Computed values

CuHg2AlS4 in I-4 by HSE06 -> κL along the highest-κL direction (BTE, HSE06, 300 K) 1.36 W/mK
AlSnF5 in Immm, orthorhombic by r2SCAN -> ε_elec from r2SCAN 2.50
(21-30)-oriented LaAg2Zn3 surface in P6/mmm, hexagonal by r2SCAN -> surface energy σ 1.08 J m-2
(100)-oriented BaAg8Al4 surface in I4/mmm, tetragonal by r2SCAN -> surface energy σ 0.85 J m-2